Calculated properties

Q: What does Boltzmann equation in r2SCAN give for double perovskite Ba2ScTaO6 (Fm-3m)?
A: The coherence fraction κC/(κP + κC) at 300 K from r2SCAN BTE calculations is 4.90 %, the max-to-min anisotropy ratio of the phonon thermal conductivity at 300 K from r²SCAN BTE calculations is 1.00, the minimum over directions of the lattice thermal conductivity κl at 300 K from r2SCAN Boltzmann transport is 7.53 W/mK, the average relative linewidth ⟨Γ/ω⟩ at 300 K from the r2SCAN phonon Boltzmann equation is 1.79 % and the avg. lattice thermal conductivity (LTC) at 300 K with the r2SCAN meta-GGA is 7.53 W/mK.

Task: estimate the Boltzmann equation in r2SCAN result for cubic lithium indium sulfide (LiIn5S8) (No. 216).
Answer: coherence fraction κC/(κP + κC) at 300 K from r2SCAN BTE calculations 7.29 %, max-to-min anisotropy ratio of the phonon thermal conductivity at 300 K from r²SCAN BTE calculations 1.00, minimum over directions of the lattice thermal conductivity κl at 300 K from r2SCAN Boltzmann transport 3.90 W/mK, average relative linewidth ⟨Γ/ω⟩ at 300 K from the r2SCAN phonon Boltzmann equation 2.63 % and avg. lattice thermal conductivity (LTC) at 300 K with the r2SCAN meta-GGA 3.9 W/mK

Experiment gives CaSO4 (Cmcm) a thermal conductivity of 4.76 W/(m K) (anhydrite, polycrystal, 298 K).
Q: What does Boltzmann equation in r2SCAN+rVV10 give for anhydrite (calcium sulfate) (No. 63)?
A: The coherence fraction κC/(κP + κC) at 300 K from r2SCAN BTE calculations is 5.46 %, the max-to-min anisotropy ratio of the phonon thermal conductivity at 300 K from r²SCAN BTE calculations is 1.11, the minimum over directions of the lattice thermal conductivity κl at 300 K from r2SCAN Boltzmann transport is 5.72 W/mK, the average relative linewidth ⟨Γ/ω⟩ at 300 K from the r2SCAN phonon Boltzmann equation is 2.11 % and the isotropically averaged lattice contribution to the thermal conductivity at 300 K (vdW-corrected r2SCAN) is 5.97 W/mK.

Task: estimate the Boltzmann equation in r2SCAN result for Ba3In2O6 (I4/mmm).
Answer: coherence fraction κC/(κP + κC) at 300 K from r2SCAN BTE calculations 15.36 %, max-to-min anisotropy ratio of the phonon thermal conductivity at 300 K from r²SCAN BTE calculations 1.38, minimum over directions of the lattice thermal conductivity κl at 300 K from r2SCAN Boltzmann transport 1.89 W/mK, average relative linewidth ⟨Γ/ω⟩ at 300 K from the r2SCAN phonon Boltzmann equation 5.38 % and avg. lattice thermal conductivity (LTC) at 300 K with the r2SCAN meta-GGA 2.38 W/mK

Task: estimate the Boltzmann equation in r2SCAN result for monoclinic cesium telluride (CsTe4) (No. 14).
Answer: coherence fraction κC/(κP + κC) at 300 K from r2SCAN BTE calculations 29.29 %, max-to-min anisotropy ratio of the phonon thermal conductivity at 300 K from r²SCAN BTE calculations 1.65, minimum over directions of the lattice thermal conductivity κl at 300 K from r2SCAN Boltzmann transport 0.23 W/mK, average relative linewidth ⟨Γ/ω⟩ at 300 K from the r2SCAN phonon Boltzmann equation 4.79 %, orientation-averaged phonon thermal conductivity at 300 K from r²SCAN Boltzmann transport calculations 0.32 W/mK and isotropically averaged lattice contribution to the thermal conductivity for a crystallite size of 20 nm at 300 K (DFT, r2SCAN) 0.232 W/mK

Task: estimate the Boltzmann equation in r2SCAN result for cubic Cr4SiSe8 (No. 216).
Answer: coherence fraction κC/(κP + κC) at 300 K from r2SCAN BTE calculations 1.35 % and average relative linewidth ⟨Γ/ω⟩ at 300 K from the r2SCAN phonon Boltzmann equation 0.85 %

Q: What does Boltzmann equation in r2SCAN+rVV10 give for orthorhombic Lu2TeS2 (No. 71)?
A: The coherence fraction κC/(κP + κC) at 300 K from r2SCAN BTE calculations is 1.64 %, the max-to-min anisotropy ratio of the phonon thermal conductivity at 300 K from r²SCAN BTE calculations is 1.60, the minimum over directions of the lattice thermal conductivity κl at 300 K from r2SCAN Boltzmann transport is 3.37 W/mK, the average relative linewidth ⟨Γ/ω⟩ at 300 K from the r2SCAN phonon Boltzmann equation is 4.45 % and the orientation-averaged phonon thermal conductivity at 300 K from r²SCAN Boltzmann transport calculations is 4.70 W/mK.

Q: What does Boltzmann equation in r2SCAN give for cubic strontium indate (No. 227)?
A: The coherence fraction κC/(κP + κC) at 300 K from r2SCAN BTE calculations is 6.50 %, the max-to-min anisotropy ratio of the phonon thermal conductivity at 300 K from r²SCAN BTE calculations is 1.00, the minimum over directions of the lattice thermal conductivity κl at 300 K from r2SCAN Boltzmann transport is 9.71 W/mK, the average frequency-normalised phonon broadening at 300 K at the r2SCAN level is 2.1 % and the avg. lattice thermal conductivity (LTC) at 300 K with the r2SCAN meta-GGA is 9.71 W/mK.

Task: estimate the Boltzmann equation in r2SCAN+rVV10 result for monoclinic SnCdCu2SeS3 (No. 8).
Answer: coherence fraction κC/(κP + κC) at 300 K from r2SCAN BTE calculations 1.99 %, max-to-min anisotropy ratio of the phonon thermal conductivity at 300 K from r²SCAN BTE calculations 1.27, minimum over directions of the lattice thermal conductivity κl at 300 K from r2SCAN Boltzmann transport 4.60 W/mK, average relative linewidth ⟨Γ/ω⟩ at 300 K from the r2SCAN phonon Boltzmann equation 2.93 % and isotropically averaged lattice contribution to the thermal conductivity at 300 K (vdW-corrected r2SCAN) 5.17 W/mK

Task: estimate the Boltzmann equation in r2SCAN result for cubic magnesium scandium sulfide (No. 227).
Answer: coherence fraction κC/(κP + κC) at 300 K from r2SCAN BTE calculations 4.43 %, max-to-min anisotropy ratio of the phonon thermal conductivity at 300 K from r²SCAN BTE calculations 1.00, minimum over directions of the lattice thermal conductivity κl at 300 K from r2SCAN Boltzmann transport 10.37 W/mK, average relative linewidth ⟨Γ/ω⟩ at 300 K from the r2SCAN phonon Boltzmann equation 1.10 % and avg. lattice thermal conductivity (LTC) at 300 K with the r2SCAN meta-GGA 10.4 W/mK

Q: What does Boltzmann equation in r2SCAN give for Sr2YTaO6 (P21/c)?
A: The coherence fraction κC/(κP + κC) at 300 K from r2SCAN BTE calculations is 15.86 %, the max-to-min anisotropy ratio of the phonon thermal conductivity at 300 K from r²SCAN BTE calculations is 1.11, the minimum over directions of the lattice thermal conductivity κl at 300 K from r2SCAN Boltzmann transport is 3.01 W/mK, the average relative linewidth ⟨Γ/ω⟩ at 300 K from the r2SCAN phonon Boltzmann equation is 3.10 % and the avg. lattice thermal conductivity (LTC) at 300 K with the r2SCAN meta-GGA is 3.12 W/mK.

Q: What does Boltzmann equation in r2SCAN give for orthorhombic gadolinium gallium oxide (Gd3GaO6) (No. 36)?
A: The coherence fraction κC/(κP + κC) at 300 K from r2SCAN BTE calculations is 7.07 % and the average relative linewidth ⟨Γ/ω⟩ at 300 K from the r2SCAN phonon Boltzmann equation is 2.02 %.

Q: What does Boltzmann equation in r2SCAN give for rhombohedral scandium zirconium oxide (Sc2Zr5O13) (No. 146)?
A: The coherence fraction κC/(κP + κC) at 300 K from r2SCAN BTE calculations is 60.95 %, the max-to-min anisotropy ratio of the phonon thermal conductivity at 300 K from r²SCAN BTE calculations is 1.16, the minimum over directions of the lattice thermal conductivity κl at 300 K from r2SCAN Boltzmann transport is 1.81 W/mK, the average relative linewidth ⟨Γ/ω⟩ at 300 K from the r2SCAN phonon Boltzmann equation is 6.50 % and the avg. lattice thermal conductivity (LTC) at 300 K with the r2SCAN meta-GGA is 1.9 W/mK.

Q: What does Boltzmann equation in r2SCAN give for tetragonal cesium magnesium phosphide (CsMg4P3) (No. 123)?
A: The coherence fraction κC/(κP + κC) at 300 K from r2SCAN BTE calculations is 3.00 %, the max-to-min anisotropy ratio of the phonon thermal conductivity at 300 K from r²SCAN BTE calculations is 4.16, the minimum over directions of the lattice thermal conductivity κl at 300 K from r2SCAN Boltzmann transport is 1.13 W/mK, the average relative linewidth ⟨Γ/ω⟩ at 300 K from the r2SCAN phonon Boltzmann equation is 1.72 % and the avg. lattice thermal conductivity (LTC) at 300 K with the r2SCAN meta-GGA is 3.5 W/mK.

Q: What does Boltzmann equation in r2SCAN+rVV10 give for rhombohedral GaHgSbTe (No. 160)?
A: The coherence fraction κC/(κP + κC) at 300 K from r2SCAN BTE calculations is 4.13 % and the average relative linewidth ⟨Γ/ω⟩ at 300 K from the r2SCAN phonon Boltzmann equation is 4.49 %.

Q: What does Boltzmann equation in r2SCAN give for monoclinic GaAgSeS (No. 9)?
A: The coherence fraction κC/(κP + κC) at 300 K from r2SCAN BTE calculations is 15.62 %, the max-to-min anisotropy ratio of the phonon thermal conductivity at 300 K from r²SCAN BTE calculations is 1.18, the minimum over directions of the lattice thermal conductivity κl at 300 K from r2SCAN Boltzmann transport is 0.69 W/mK, the average relative linewidth ⟨Γ/ω⟩ at 300 K from the r2SCAN phonon Boltzmann equation is 4.19 % and the orientation-averaged phonon thermal conductivity at 300 K from r²SCAN Boltzmann transport calculations is 0.73 W/mK.